Computed values

film of HfSi on Ga2AsP (110) | r²SCAN | interface energy E_int 0.61 J m-2
film of ZrSi2 on Si (001), with Sb segregation | r²SCAN | interface energy E_int 1.02 J m-2
film of WN on SiGe (001) | r²SCAN | interface energy E_int -1.42 J m-2
film of VRh3 on c-BN (001) | r²SCAN | interface energy E_int 3.84 J m-2
film of Sc2Pt on O-terminated diamond (001) | r²SCAN | interface energy E_int -5.50 J m-2
film of TiSi on Si (110), with Mg segregation | r²SCAN | interface energy E_int 1.35 J m-2
Nb3Ga on Si(111) | r²SCAN | interface energy E_int -0.04 J m-2
film of α-FeSi2 on InP (110) | r²SCAN | interface energy E_int 1.61 J m-2
TaIr on AlGaN2(000-1) | r²SCAN | interface energy E_int 1.51 J m-2
film of GdSi on Si (001), with Ba segregation | r²SCAN | interface energy E_int 0.61 J m-2
film of MoNi4 on ZnO (0001) | r²SCAN | interface energy E_int 2.08 J m-2
Sc3Si5 on diamond(110) | r²SCAN | interface energy E_int 3.41 J m-2
PdGa5 on GaAs(110) | r²SCAN | interface energy E_int 0.62 J m-2
film of Ta5Si3 on GaAs (001) | r²SCAN | interface energy E_int 1.36 J m-2
film of Zn on AlGaN2 (0001) | r²SCAN | interface energy E_int 1.19 J m-2
film of TiOs on 4H-SiC (000-1) | r²SCAN | interface energy E_int 2.70 J m-2
film of Sr5Si3 on Si (110), with Al segregation | r²SCAN | interface energy E_int 0.33 J m-2
In on 4H-SiC(0001) | r²SCAN | interface energy E_int 1.51 J m-2
film of Y3Si5 on Si (001), with C segregation | r²SCAN | interface energy E_int 1.11 J m-2
film of ZrIr3 on GaAs (110) | r²SCAN | interface energy E_int 0.41 J m-2
film of TaAl3 on Ge (110) | r²SCAN | interface energy E_int 1.22 J m-2
film of La5Si3 on Si (001) | r²SCAN | interface energy E_int 0.14 J m-2
film of GdSi on GaP (001) | r²SCAN | interface energy E_int -0.37 J m-2
film of Na on β-Ga2O3 (001) | r²SCAN | interface energy E_int -2.22 J m-2